First-principles data

| formula | symmetry | method | result |
|---|---|---|---|
| ZnIn2SeS3 | Cm | SevenNet-0 (machine-learned potential) | shear modulus (VRH average) 15.76 GPa; E_VRH 40.31 GPa; Voigt-Reuss-Hill Poisson ratio ν_VRH 0.279; longitudinal wave velocity of the polycrystalline aggregate 3.473 km/s; isotropic aggregate V_S 1.924 km/s; elastic-constant Debye temperature T_D 214.8 K |
| CdIn₂SnAs₄ (cadmium indium tin arsenide) | I4̄2m, tetragonal | PET-MAD-S 1.6 (machine-learned potential) | shear modulus (VRH average) 22.25 GPa; E_VRH 58.63 GPa; elastic tensor component C11 71.89 GPa; elastic tensor component C12 44.59 GPa; elastic tensor component C13 44.68 GPa; elastic tensor component C33 71.12 GPa |
| Hf₃ZrO₈ (hafnium zirconium oxide) | I4̄2m, tetragonal | GGA-PBEsol | shear modulus (VRH average) 76.11 GPa; E_VRH 202.9 GPa; maximum phonon frequency at Γ (simulation cell) 706.8 1/cm; HfO₂–ZrO₂ mixing energy (P42/nmc endmembers as reference) 0.666 meV per atom; Voigt-Reuss-Hill Poisson ratio ν_VRH 0.333 |
| YCuAu₂ intermetallic | P4/mmm, tetragonal | PET-OMAD-S (machine-learned potential) | shear modulus (VRH average) 20.51 GPa; E_VRH 57.79 GPa; elastic tensor component C11 132.3 GPa; elastic tensor component C12 83.18 GPa; elastic tensor component C13 98.27 GPa; elastic tensor component C33 129.8 GPa |
| MgZn₃Se₂STe | Cm, monoclinic | PET-MAD-S 1.6 (machine-learned potential) | shear modulus (VRH average) 25.35 GPa; E_VRH 65.91 GPa; Voigt-Reuss-Hill Poisson ratio ν_VRH 0.300; longitudinal wave velocity of the polycrystalline aggregate 4.384 km/s; isotropic aggregate V_S 2.343 km/s; elastic-constant Debye temperature T_D 269.4 K |
| CaPd₂P₄ (calcium palladium phosphide) | I4/mmm, tetragonal | PET-OMat-S (machine-learned potential) | shear modulus (VRH average) 34.37 GPa; E_VRH 92.15 GPa; elastic tensor component C11 166.6 GPa; elastic tensor component C12 48.75 GPa; elastic tensor component C13 71.57 GPa; elastic tensor component C33 149.4 GPa |
| CsCaScF6 | P-6 | DFT-LDA | shear modulus (VRH average) 34.57 GPa; E_VRH 92.71 GPa; elastic tensor component C11 119.3 GPa; elastic tensor component C12 74.76 GPa; elastic tensor component C13 79.44 GPa |
| Sn3Ge4 | R-3m | PET-OMAD-S (machine-learned potential) | shear modulus (VRH average) 24.51 GPa; E_VRH 63.34 GPa; elastic tensor component C11 87.78 GPa; elastic tensor component C12 33.33 GPa; elastic tensor component C13 30.30 GPa; elastic tensor component C33 93.18 GPa |
| Y₃LiAl₃Ge₂ (yttrium lithium aluminum germanide) | P6̄2m, hexagonal | PET-MAD-S 1.6 (machine-learned potential) | shear modulus (VRH average) 49.91 GPa; E_VRH 120.6 GPa; elastic tensor component C11 120.2 GPa; elastic tensor component C12 35.20 GPa; elastic tensor component C13 48.00 GPa; elastic tensor component C33 117.7 GPa |
| Sr₂Ga₂Al₂TeS₇ | Cm, monoclinic | PET-MAD-S 1.6 (machine-learned potential) | shear modulus (VRH average) 20.89 GPa; E_VRH 52.55 GPa; maximum phonon frequency at Γ (simulation cell) 469.1 1/cm; SrGaAlTe₄–SrGaAlS₄ mixing energy (P4/nbm endmembers as reference) 20.56 meV per atom; Voigt-Reuss-Hill Poisson ratio ν_VRH 0.258; longitudinal wave velocity of the polycrystalline aggregate 4.308 km/s |
| CsLuSeTe | R3m, rhombohedral | PET-MAD-S 1.6 (machine-learned potential) | shear modulus (VRH average) 20.89 GPa; E_VRH 52.32 GPa; elastic tensor component C11 62.13 GPa; elastic tensor component C12 18.95 GPa; elastic tensor component C13 21.45 GPa; elastic tensor component C33 69.78 GPa |
| Ca₄Mg₄Sn₃Ge (calcium magnesium tin germanide) | I4mm, tetragonal | MACE-MPA-0 (machine-learned potential) | shear modulus (VRH average) 25.05 GPa; E_VRH 62.55 GPa; maximum phonon frequency at Γ (simulation cell) 258.0 1/cm; CaMgSn–CaMgGe mixing energy (P4/nmm endmembers as reference) 8.754 meV per atom; Voigt-Reuss-Hill Poisson ratio ν_VRH 0.248; longitudinal wave velocity of the polycrystalline aggregate 4.568 km/s |
| Ni₅Au intermetallic | P4/mmm, tetragonal | PET-OMat-S (machine-learned potential) | shear modulus (VRH average) 63.05 GPa; E_VRH 170.0 GPa; elastic tensor component C11 279.5 GPa; elastic tensor component C12 131.8 GPa; elastic tensor component C13 167.1 GPa; elastic tensor component C33 201.4 GPa |
| Cd4HgSe5 | I-4 | PET-OMAD-S (machine-learned potential) | shear modulus (VRH average) 14.85 GPa; E_VRH 40.62 GPa; elastic tensor component C11 67.15 GPa; elastic tensor component C12 40.90 GPa; elastic tensor component C13 45.66 GPa; elastic tensor component C33 62.16 GPa |
| PdAuIn₂ intermetallic | P3̄m1, trigonal | PET-OMat-S (machine-learned potential) | shear modulus (VRH average) 12.76 GPa; E_VRH 36.10 GPa; elastic tensor component C11 74.15 GPa; elastic tensor component C12 67.34 GPa; elastic tensor component C13 55.94 GPa; elastic tensor component C33 150.9 GPa |
| CdSnPAs | I2₁2₁2₁, orthorhombic | GGA-PBEsol | shear modulus (VRH average) 26.58 GPa; E_VRH 69.36 GPa; Voigt-Reuss-Hill Poisson ratio ν_VRH 0.305; longitudinal wave velocity of the polycrystalline aggregate 4.230 km/s; isotropic aggregate V_S 2.241 km/s; elastic-constant Debye temperature T_D 250.3 K |
| CsRb₃Br₈ (cesium rubidium bromide) | Cm, monoclinic | GGA-PBEsol | shear modulus (VRH average) 3.28 GPa; E_VRH 8.92 GPa; maximum phonon frequency at Γ (simulation cell) 213.7 1/cm; CsBr₂–RbBr₂ mixing energy (C2/m endmembers as reference) 2.256 meV per atom; Voigt-Reuss-Hill Poisson ratio ν_VRH 0.357; longitudinal wave velocity of the polycrystalline aggregate 2.066 km/s |
| Cd₃SbBr₂Cl | Pm, monoclinic | MACE-MPA-0 (machine-learned potential) | shear modulus (VRH average) 4.01 GPa; E_VRH 10.93 GPa; maximum phonon frequency at Γ (simulation cell) 213.0 1/cm; Cd₃SbBr₃–Cd₃SbCl₃ mixing energy (Pm endmembers as reference) -3.699 meV per atom; Voigt-Reuss-Hill Poisson ratio ν_VRH 0.363; longitudinal wave velocity of the polycrystalline aggregate 2.182 km/s |
| MgHg2Se2Te | Imm2 | GGA-PBEsol | shear modulus (VRH average) 13.51 GPa; E_VRH 36.90 GPa; Voigt-Reuss-Hill Poisson ratio ν_VRH 0.366; longitudinal wave velocity of the polycrystalline aggregate 3.120 km/s; isotropic aggregate V_S 1.436 km/s; elastic-constant Debye temperature T_D 155.0 K |
| TiRh2Cu | P4/mmm | PET-OMat-S (machine-learned potential) | shear modulus (VRH average) 74.59 GPa; E_VRH 198.0 GPa; elastic tensor component C11 261.6 GPa; elastic tensor component C12 132.8 GPa; elastic tensor component C13 175.2 GPa; elastic tensor component C33 231.2 GPa |
| Al2GaBAs4 | Pmm2 | PET-OMAD-S (machine-learned potential) | shear modulus (VRH average) 45.36 GPa; E_VRH 113.7 GPa; maximum phonon frequency at Γ (simulation cell) 576.1 1/cm; Voigt-Reuss-Hill Poisson ratio ν_VRH 0.253; empirically estimated Vickers hardness 6.850 GPa; longitudinal wave velocity of the polycrystalline aggregate 5.558 km/s |
| HfAu₂Al intermetallic | P6₃/mmc, hexagonal | PET-OMat-S (machine-learned potential) | shear modulus (VRH average) 48.88 GPa; E_VRH 131.1 GPa; elastic tensor component C11 197.8 GPa; elastic tensor component C12 117.5 GPa; elastic tensor component C13 94.61 GPa; elastic tensor component C33 229.7 GPa |
| Ba₂HgS₂Br₂ | C2/m, monoclinic | HISS+SOC | shear modulus (VRH average) 4.41 GPa; E_VRH 11.65 GPa; maximum phonon frequency at Γ (simulation cell) 388.2 1/cm; Voigt-Reuss-Hill Poisson ratio ν_VRH 0.322; longitudinal wave velocity of the polycrystalline aggregate 1.978 km/s; isotropic aggregate V_S 1.013 km/s |
| BSi2As | I-42d | SOGGA | shear modulus (VRH average) 81.66 GPa; E_VRH 198.0 GPa; elastic tensor component C11 198.4 GPa; elastic tensor component C12 71.98 GPa; elastic tensor component C13 74.80 GPa; elastic tensor component C33 191.7 GPa |